First-principles data

DFT (r2SCAN) run on Ir1 Os2 Re4 [Cmcm, #63] finished: E_form = -0.17 eV/atom
DFT (r2SCAN) run on Al1 O4 Sb1 [I4_1md, #109] finished: E_form = -2.31 eV/atom
r2SCAN+U run on Co2 Mg1 O8 V2 [C2/m, #12] finished: E_form = -2.19 eV/atom
DFT (r2SCAN) run on Ge1 Hf1 O5 Sr1 [C2/c, #15] finished: E_form = -3.02 eV/atom
DFT (r2SCAN) run on Au1 Cl3 Cs3 Rb1 [Pm-3m, #221] finished: E_form = -1.73 eV/atom
r2SCAN+rVV10 run on Be1 Ge4 Te5 [P3m1, #156] finished: E_form = -0.09 eV/atom
DFT (r2SCAN) run on Ge1 Ti1 [Cmcm, #63] finished: E_form = -0.62 eV/atom
r2SCANh run on Ag3 Be1 Cu1 S1 Se7 Si2 Zn1 [P1, #1] finished: E_form = -0.54 eV/atom
vdW-DF-cx run on Mo1 S2 Sn2 [Amm2, #38] finished: E_form = -0.50 eV/atom
HSE06+D3 run on O5 Rb1 Ta1 Ti1 [Pnma, #62] finished: E_form = -2.92 eV/atom
r2SCAN+rVV10 run on Cs1 In1 Rb1 Sb2 [Pnma, #62] finished: E_form = -0.52 eV/atom
HSE06+D3 run on Ca3MgTeSeBr4 [R3m] finished: E_form = -2.01 eV/atom
r2SCAN+rVV10 run on Mg1 Sb2 [I4_122, #98] finished: E_form = -0.24 eV/atom
r2SCAN+rVV10 run on Pt1 Te5 [P2_1/m, #11] finished: E_form = -0.11 eV/atom
DFT (r2SCAN) run on As1 Ga1 Ni14 [P4/mmm, #123] finished: E_form = -0.08 eV/atom
DFT (PBEsol) run on Li5Ge3Sb [Amm2] finished: E_form = -0.23 eV/atom
DFT (r2SCAN) run on O6 Pd2 Ti1 [C2/m, #12] finished: E_form = -1.39 eV/atom
DFT (r2SCAN) run on In3 Mg1 N6 Sn1 Y1 [P3, #143] finished: E_form = -0.49 eV/atom
rev-vdW-DF2 run on InAsS3 [Cmc21] finished: E_form = -0.37 eV/atom
DFT (r2SCAN) run on Cd2 I6 Zn1 [Cm, #8] finished: E_form = -0.67 eV/atom
DFT (r2SCAN) run on CaCu4Au [Cmmm] finished: E_form = -0.25 eV/atom
DFT (r2SCAN) run on ZrSnO4 [P-421m] finished: E_form = -2.74 eV/atom
DFT (r2SCAN) run on La17 O48 Sc15 [P-1, #2] finished: E_form = -3.80 eV/atom
DFT (r2SCAN) run on As1 S3 Sc4 [I4/mmm, #139] finished: E_form = -2.00 eV/atom
DFT (r2SCAN) run on Al6 Ba2 O16 Si2 Sr1 [C2, #5] finished: E_form = -3.27 eV/atom
DFT (r2SCAN) run on Bi1 F6 Na1 Tl2 [P2_1/c, #14] finished: E_form = -2.38 eV/atom
PBE0 run on Ca2 O8 Ti3 [C2/m, #12] finished: E_form = -3.29 eV/atom
DFT (PBEsol) run on N1 S1 Y3 [C2/m, #12] finished: E_form = -1.58 eV/atom
DFT (r2SCAN) run on Pd2WO4 [C2/c] finished: E_form = -1.42 eV/atom
DFT (r2SCAN) run on Ag1 O1 [C2/m, #12] finished: E_form = -0.13 eV/atom [expt.: Ag2O2 (P21/c): formation enthalpy -5.8 kcal/mol, or -0.0629 eV/atom (298 K)]
DFT (r2SCAN) run on Cd1 O5 Ti2 [Cmcm, #63] finished: E_form = -2.83 eV/atom
DFT (r2SCAN) run on LaCuZnP2 [P2/m] finished: E_form = -0.92 eV/atom